Within r²SCAN+rVV10, one O2 molecule on free-standing graphene with a divacancy whose 4 rim atoms are replaced by N (at the transition state for passing through) (remark: the gas bonds to the opening on its way, and may stay there; the molecule splits and forms again on the way; the molecule can also react with the sheet) is found to have a distance of its centre of mass from the sheet's mid-plane of 0.01 Å, a lateral distance of its centre of mass from the defect's centre of 1.15 Å, an acute angle between the molecule's axis and the sheet's normal of 0 degrees, a Bader charge of the molecule of -0.90 e, a shortest distance from the molecule's O to the sheet's N of 1.37 Å and a O-O bond length in the molecule of 2.357 Å.